DFT results

- gallium nitride, Mn on the Ga site neighboring Be on the Ga site, charge -1, spin 2, about Cs symmetry, nucleus: Ga with 4 N at 1.94 to 1.97 Å, 3.1 Å from the atom with the most spin, mean of 2 alike: HSE06 hybrid DFT ⁶⁹Ga nuclear quadrupole coupling eQV_zz/h 5.77 MHz, asymmetry parameter of the electric-field-gradient (EFG) tensor 0.45, site spin magnetisation (Voronoi-cell integration) 0.008 electrons, site-projected net spin of s character (PAW sphere) 0.004 electrons, net p-electron spin within the atom's projector augmented-wave sphere 0.006 electrons, Nd↑ − Nd↓ in the atom's PAW sphere -0.001 electrons